Computed values

We ran PET-MAD-S 1.6 (machine-learned potential) on rhombohedral HfNb3N4 [R-3m, #166] and found that its volume is 11.0 Å³/atom.